Calculated properties

| Crystal | Case | Theory | Remark | Result |
|---|---|---|---|---|
| ethylenediamine-assisted hydrolysis of the Si–O bond in the low-k organosilicate cluster model Si(OSiH3)2(CH3)–OSiH3 in aqueous solution | extra explicit waters: 3, etchant: 1 M, mechanism: associative | ωB97M-V/SMD//B3LYP-D4 | this method missed its lab check | electronic energy of the reactant complex relative to the separated reactants -32.9 kJ/mol; electronic energy of the first transition state relative to the separated reactants (Si-O forms and H transfer) -7.2 kJ/mol; electronic energy of the intermediate relative to the separated reactants (adduct) -37.8 kJ/mol; electronic energy of the second transition state relative to the separated reactants (Si-O breaks) -25.8 kJ/mol; electronic energy of the product complex relative to the separated reactants -53.7 kJ/mol |
| the aqueous cleavage of the Si-H bond of Si-H at a corner of a ten-atom cage cut from silicon and capped with H, as on a (111) face (a cluster model of silicon) by HF2⁻ | 3 further explicit waters, etchant at 1 mol/L, associative path | ωB97M-V/SMD//B3LYP-D4 | this method missed its lab check | electronic energy of the reactant complex relative to the separated reactants -23.6 kJ/mol; electronic energy of the first transition state relative to the separated reactants (Si-F forms and 2 H transfers) 15.1 kJ/mol; electronic energy of the intermediate relative to the separated reactants (adduct) 3.9 kJ/mol; electronic energy of the second transition state relative to the separated reactants (Si-H breaks and H transfer) 76.5 kJ/mol; electronic energy of the product complex relative to the separated reactants -34.0 kJ/mol |